Simulation summary

AmCl3 [P63/m], neutral Cl vacancy, 24-atom cell; DFT (PBEsol); avg. 1NN radial relaxation around the defect (+ outward, − inward) -0.044 Å; max. displacement of host atoms 0.374 Å
Y2Pd6B [Fm-3m, #225], neutral missing B atom, 36-atom simulation cell; DFT (r2SCAN); avg. 1NN radial relaxation around the defect (+ outward, − inward) -0.066 Å; max. displacement of host atoms 0.066 Å
Ta3NbC2N2 [P3m1], neutral C-on-N antisite (next to 4 Ta), 32-atom cell; DFT (r2SCAN); avg. 1NN radial relaxation around the defect (+ outward, − inward) 0.021 Å; max. displacement of host atoms 0.059 Å
Mo2S3Te [P-3m1], neutral Mo vacancy (next to 6 S), 36-atom cell; r²SCAN+D3(BJ); avg. 1NN radial relaxation around the defect (+ outward, − inward) 0.045 Å; max. displacement of host atoms 0.337 Å